Calculated properties

Q: What does HSE06 hybrid DFT give for the (010) surface of InAlPAs (Cm) (8.2 Å film)?
A: The calculated energy band gap is 1.97 eV.